{"formula": "NaSrSnNbO6", "sg": "F-43m, #216", "xc": "RPA@r2SCAN", "energy of formation [eV/atom]": -2.6}